[GGA-PBEsol] AsP2Sr (P-1, no. 2): V/N = 22.8 A^3/atom